First-principles data

compound & space group & functional & zone efficiency of a planar lens at 365 nm [%] \\
\hline
Sc2Ti2O7 & Fd-3m & Meep, on r2SCAN with the gap of HSE06 & 85.9 \\